Computed values

underdense amorphous InGaZnO₄ of density 5.53 g/cm³, O atom (bonded to 3 In and 1 Ga at 2.05 to 2.21 Å), defect-free, melt-quenched sample 2 by r²SCAN (remark: such values missed their lab check; a learned potential made the glass) → quadrupole coupling C_Q of ¹⁷O -2.00 MHz, field-gradient asymmetry η 0.38